Simulation summary

crystal; symmetry; case; theory; remark; result
monoclinic HfO2; P21/c; C on O's site next to Y on Hf's site, charge +2, spin 1/2, on the O site with 3 Hf at a mean 2.08 Å, about C1 symmetry, nucleus: Hf with 6 O at 2.03 to 2.28 Å and 1 C at 2.52 Å, 2.52 Å from the atom with the most spin; r2SCAN on HSE06 geometries; -; spin density integrated over the atom's Voronoi cell 0.050 electrons
amorphous SiO2 with 4.1 OH per nm²; -; "gain peak (mostly the O-C stretch of CH3 bonded to O; the lower in wavenumber of 2 such) in the infrared difference spectrum (after less before, reacting groups only, field normal to the surface, 20 cm-1 line width) of the step O-H* + Si(nPr)(OMe)3 → O-Si(OMe)3* + C3H8, 1.5 nm² cell"; r2SCAN+rVV10; "such values missed their lab check in r2SCAN+rVV10; one small patch, and a learned potential made the glass; the product may have lower forms"; harmonic vibrational frequency 1066 cm-1